At the r²SCAN level, YLuAl2O6 (space group R32) (remark: doubtful: it includes the strain energy of another functional's geometry) shows an energy of mixing from YAlO3 and LuAlO3 in the R-3c structure of 0.770 meV/atom.